Calculated properties

r2SCAN+rVV10 gives the reaction O-AlMe2* + H2O2 → O-AlMe(OOH)* + CH4 (co-reactant's ligand exchange; following O-H* + AlMe3 → O-AlMe2* + CH4; the grafted Al is bonded to one O and one OH of the surface) on α-cristobalite SiO2(101) slab with 4.9 single Si–OH groups per square nanometer of surface (periodic cell with a 1.63 nm² cross section) (remark: not checked against measurements) an adsorption energy E_ads of the reactant (negative = exothermic) of -0.90 eV, a ΔE from infinitely separated reactants to infinitely separated products of -1.34 eV, a reaction energy at the best site found, after byproduct desorption and relative to the separated reactants of -1.86 eV and a reaction energy from isolated reactants to adsorbed products (before desorption) of -1.16 eV.